Ge(111) whose top Ge atoms each carry one Cl, after 2.4 O per nm² have adsorbed, 1.25 nm² cell
functional: RPBE//r2SCAN+rVV10
remark: a rebuilt layer, which a real surface needn't reach; r2SCAN+rVV10 missed its lab check on level shifts
ΔE_vac vs. the unmodified surface (referenced to the potential deep in the slab): -0.06 eV

the gas-phase protolysis RhCp(CO)2 + CH3C(O)OH → Rh(CH3C(O)O)(CO)2 + CpH
functional: transition-state theory with Eckart tunneling on ωB97M-V//ωB97X-D3(BJ)
remark: this method missed its lab check on rates; part of the path wasn't followed, so the barrier may be higher
log₁₀ reaction probability per collision (100 °C, high-pressure limit): -18.8
log₁₀ reaction probability per collision (200 °C, high-pressure limit): -16.2
log₁₀ reaction probability per collision (300 °C, high-pressure limit): -14.5
log₁₀ reaction probability per collision (400 °C, high-pressure limit): -13.2

gaseous Sn(vinyl)2, name: divinyltin
functional: binary-encounter-Bethe (BEB) theory on G0W0 levels//ωB97X-D3(BJ)
remark: not checked against measurements
rate coefficient for ionization by electron impact (Maxwell–Boltzmann distribution, k_BT_e = 2 eV): 8.8e-16 m³/s
rate coefficient for ionization by electron impact (Maxwell–Boltzmann distribution, k_BT_e = 3 eV): 5.6e-15 m³/s
rate coefficient for ionization by electron impact (Maxwell–Boltzmann distribution, k_BT_e = 5 eV): 2.9e-14 m³/s
rate coefficient for ionization by electron impact (Maxwell–Boltzmann distribution, k_BT_e = 10 eV): 1.3e-13 m³/s

AlH(CH₃) adsorbate on the Al/Ru-terminated RuAl(110) facet
functional: optB88-vdW//rev-vdW-DF2
remark: the same calculation in rev-vdW-DF2 missed its lab check
formation energy referenced to solid aluminum and CH₄ gas: -1.73 eV

beta-SiC, Rh_Si, 3C polytype, charge -1, spin 1, about Cs symmetry, nucleus: C with 3 Si at 1.84 to 1.87 Å and 1 Rh at 2.02 Å, 2.02 Å from the atom with the most spin, mean of 2 alike
functional: DD-PBE0 on HSE06 geometries
remark: the ground state is unsure
carbon-13 contact hyperfine coupling: 1.19 MHz
¹³C anisotropic hyperfine parameter b (A∥ = a + 2b): 4.38 MHz
net spin within the atom's Voronoi cell: 0.112 electrons

normal Si–Si bond carrying an added Cl atom close to the Si(001)/Si₄O₅N₂ interface, 1.0 Å into the Si from interface 1
functional: r2SCAN
remark: one site in one model; shallow levels aren't counted; the passivant doesn't stay bonded at the defect
q(EF = E_VBM), Si: 1 e
q at EF = E_CBM of Si: -1 e

rutile GeO₂, Mn_Ge, charge -1, spin 2, about D2h symmetry, nucleus: O with 3 Ge at 1.86 to 1.93 Å, 3.45 Å from the atom with the most spin, mean of 4 alike
functional: r2SCAN on HSE06 geometries
e²qQ/h for ¹⁷O: 7.77 MHz
net spin within the atom's Voronoi cell: 0.003 electrons

a-InGaZnO₄ (cooling rate 3 K/ps), O atom (bonded to 1 In, 1 Ga and 1 Zn; 3.79 Å from the defect) at interstitial H (charge -1; as a hydroxyl; nearest metals Ga at 2.4 Å, Ga at 2.4 Å, Zn at 2.6 Å, Ga at 3.2 Å and Ga at 3.3 Å)
functional: r2SCAN
remark: such values missed their lab check; a learned potential made the glass; it may ionize in a larger cell; metals trap two of the electrons, and in HSE06 such forms are almost never as stable as charge +1
¹⁷O C_Q: 4.98 MHz
asymmetry parameter η of the electric field gradient tensor: 0.65

interstitial H near the HfO₂/Si(001) interface, 0.1 Å into the amorphous HfO2 from interface 2, the lower (001) face of Si against HfO2, bonded to 1 O at charge +1, bonded to 1 H at charge -1
functional: TASK
remark: one site in one model; the defect moves or rebonds away from this site; its depth differs with its charge; the same calculation in HSE06 missed its lab check
Et − Ev (+1/-1), Si: 0.55 eV

single Ta adatom on the Rh(111) surface, unreacted with the surface
functional: PBEsol
remark: the same calculation in r2SCAN+rVV10 missed its lab check
single-atom adsorption strength relative to the gas-phase atom (higher = more strongly bound): 8.70 eV

Ti-alloyed polar Pca2₁ HfO₂ with Ti on 12.5% of cation sites, clamped to the polar phase's (001) plane at 0% biaxial strain, in its own lowest orientation, one quasi-random Hf28Ti4O64 cell
functional: PBEsol
remark: not checked against measurements
shortest axis of the pseudocubic unit cell: 4.977 Å
bpc (apc ≤ bpc ≤ cpc): 5.015 Å
longest pseudocubic lattice parameter: 5.208 Å

amorphous InGaZnO_x (In/Ga/Zn molar ratio 1/1/2), In atom (neighbours O at 2.02, 2.05, 2.12 and 2.15 Å; nearest metal Zn at 3.14 Å; 3.97 Å from the defect) at an O vacancy with one H 2.2 Å away (charge 0; as H on metal; the missing O was bonded to 2 Ga and 1 Zn; the metals nearest to the vacant site are Ga at 1.9 Å, Zn at 2.5 Å, Ga at 2.7 Å, Zn at 3.1 Å and Zn at 3.2 Å)
functional: r2SCAN
remark: a learned potential made the glass; this form is never the stable one in HSE06
site-projected s spin magnetisation (PAW sphere): 0.002 electrons
p-orbital spin population in the atom's PAW sphere: 0.001 electrons
d-orbital spin population in the atom's PAW sphere: 0.000 electrons

GeO₂/Ge(001) stack (structure 2), O atom (bonded to 2 Ge at 1.72 to 1.81 Å with an angle of 117°; 2.5 Å from the defect's centre; 3.2 Å into the amorphous GeO2 from the interface) at an O dangling bond (backed by one Ge) (charge -1; 4.4 Å into the amorphous GeO2 from the interface) in a stack
functional: r2SCAN ΔSCF on HSE06 geometries
remark: atoms' shifts narrowly missed their lab check; one small model of the interface
O 1s binding energy shift with respect to the same atom without the defect: -1.66 eV

a-In-Zn-O (cation ratio In:Zn = 2:1), Zn atom (bonded to 4 O; 2.42 Å from the defect) at two interstitial H from a split H2 (charge 0; as one H on metal and a hydroxyl; the metals nearest to either H are Zn at 1.6 Å, Zn at 2.4 Å, In at 2.5 Å, Zn at 2.6 Å and In at 2.7 Å)
functional: HSE06 on r2SCAN geometries
remark: such values missed their lab check; a learned potential made the glass
C_Q(⁶⁷Zn): -14.0 MHz

amorphous InGaZnO_x (In/Ga/Zn molar ratio 3/2/1), O atom (bonded to 3 In and 1 Zn; 3.24 Å from the defect) at an O vacancy (charge +2; the missing O was bonded to 2 In, 1 Ga and 1 Zn; nearest metals In at 2.4 Å, In at 2.5 Å, Ga at 2.6 Å, Zn at 2.9 Å and Zn at 3.0 Å)
functional: r2SCAN
remark: not checked against measurements; a learned potential made the glass; without the cell's charged background, about 0.2 eV higher per unit of positive charge; with the core hole its sign may differ
initial-state contribution to the O 1s binding energy shift from the average over O atoms in the defect-free film: 0.17 eV
change in the atom's initial-state O 1s binding energy on introducing the defect: 0.11 eV

an O vacancy near the interface of nitrided SiO2 on 4H-SiC(11-20), 3.4 Å into the amorphous SiO2 from interface 1, at a site bonded to 2 Si
functional: HISS
remark: one site in one model; shallow levels aren't counted
lowest-energy charge state throughout the 4H-SiC gap: 0.00 e